Simulation summary

| compound | symmetry | system | functional | remark | substitution energy [eV] |
|---|---|---|---|---|---|
| AgAl3 | Cmmm | In substituting for Al (next to 4 Ag and 8 Al), 1 in 24 | GGA-PBEsol | - | 0.44 |
| K3GaO3 | C2/m | Rb substituting for K (6-fold site), 1 in 12 | PBE+D3(BJ) | - | 0.30 |
| LiPt7 | Fm-3m | Ag at the Pt position (next to 2 Li and 10 Pt), site fraction 1/28 | GGA-PBE | - | 0.52 |
| Pd2Ge | P31m | Ga at the Ge position (site 1 of 2), site fraction 1/9 | GGA-PBEsol | - | -0.18 |
| 2H-WSe2 | P63/mmc | Nb substituting for W, 1 in 8 | PBE+D3(BJ) | - | -0.83 |
| InAs | Pa-3 | Sn substituting for In, 1 in 16 | PET-MAD-S 1.6+D3(BJ) (machine-learned potential) | - | 0.43 |
| PbSi5C6 | Cm | Ga at the Si position (site 3 of 5), site fraction 1/10 | GGA-PBEsol | - | 1.81 |
| HfZr3O8 | P-4m2 | Y substituting for Zr (site 2 of 2), 1 in 12 | vdW-DF-cx | doubtful: it includes the strain energy of another functional's geometry | 2.12 |
| Mg2Hg2TeSe3 | R3m | Br at the Se position (site 2 of 3), site fraction 1/12 | MACE-MPA-0 (machine-learned potential) | - | -0.34 |
| Ag3Cu3N2 | P-4m2 | Cd at the Ag position (site 2 of 2), site fraction 1/12 | GGA-PBE | - | 0.43 |
| TiNbAl6 | C2/m | Ga at the Al position (next to 8 Al, 1 Nb and 3 Ti), site fraction 1/18 | PW91 | doubtful: it includes the strain energy of another functional's geometry | 0.10 |
| AgAl | P2/m | Pd at the Ag position (next to 10 Ag and 2 Al), site fraction 1/16 | PET-MAD-S 1.6 (machine-learned potential) | - | -0.66 |
| LiCu3Al4O8 | C2 | Zn at the Al position (site 1 of 3), site fraction 1/8 | PBE+D3 | doubtful: it includes the strain energy of another functional's geometry | 3.90 |
| In6Ga2PAs7 | Pm | Zn at the Ga position (next to 3 As and 1 P), site fraction 1/4 | MACE-MPA-0 (machine-learned potential) | - | 0.19 |
| zinc-blende InSb | F-43m | Cd substituting for In, 1 in 16 | PBE+D3(BJ) | doubtful: it includes the strain energy of another functional's geometry | 0.60 |
| ZrTi3Si8 | Amm2 | Ge at the Si position (next to 2 Si, 4 Ti and 2 Zr), site fraction 1/24 | PET-OMat-S (machine-learned potential) | - | 0.27 |
| InGaPAs | P-4m2 | Pb at the Ga position, ε_biaxial = +1.5%, strain plane (001) in the ordered-cell basis, doping level 1/8 | PET-OMAD-S (machine-learned potential) | - | 1.37 |
| Bi4S3Se3 | Pm | Pb substituting for Bi (site 7 of 8), 1 in 16 | optB86b-vdW | doubtful: it includes the strain energy of another functional's geometry | 0.50 |
| HfTiSi4 | F222 | Mg substituting for Ti, 1 in 6 | RPBE | doubtful: it includes the strain energy of another functional's geometry | 2.59 |
| polar orthorhombic zirconium dioxide | - | N at the O position (3-fold site), site fraction 1/16 | r2SCAN+D3(BJ)-ATM | doubtful: it includes the strain energy of another functional's geometry | 5.28 |
| Fe3Al2Si3 | P-1 | As substituting for Si (11-fold site), 1 in 12 | GGA-PBEsol | - | 1.23 |
| Sc4InN5 | C2/m | C at the N position (next to 2 In and 4 Sc), site fraction 1/15 | SevenNet-0 (machine-learned potential) | - | 2.75 |
| AlBP2 | C2/m | S at the P position (next to 1 Al, 2 B and 1 P), site fraction 1/24 | SevenNet-l3i5 (machine-learned potential) | doubtful: it includes the strain energy of another functional's geometry | 0.49 |
| Al7PAs6 | Cm | Cd at the Al position (site 1 of 4), site fraction 1/14 | r²SCAN | doubtful: it includes the strain energy of another functional's geometry | 1.84 |
| NaLiFe2As2 | P4mm | P at the As position (site 2 of 2), site fraction 1/8 | MACE-MPA-0 (machine-learned potential) | - | -0.67 |
| Sc3InN4 | Cmmm | Sn at the In position, site fraction 1/4 | DFT-LDA | - | 0.39 |
| SnSi3 | P-6m2 | In at the Si position (next to 4 Si), site fraction 1/24 | GGA-PBEsol | doubtful: it includes the strain energy of another functional's geometry | 0.55 |
| Fe3Ga | P4/mmm | Sn substituting for Ga, under -0.75% of biaxial strain in the (001) plane, 1 in 8 | GGA-PBEsol | - | 0.87 |
| MgCdSnSiO6 | R3 | Au at the Mg position, site fraction 1/4 | GGA-PBEsol | - | 7.88 |
| Ba3HfTi2O9 | Pmm2 | Sr at the Ba position (site 1 of 2), site fraction 1/6 | r2SCAN+rVV10 | - | 0.05 |
| lead(II) telluride | Fm-3m | Bi at the Te position, site fraction 1/16 | GGA-PBEsol | doubtful: it includes the strain energy of another functional's geometry | 1.38 |
| Ti3Pd5 | P4/mmm | Mg at the Ti position (next to 10 Pd and 4 Ti), site fraction 1/12 | GGA-PBEsol | - | 0.77 |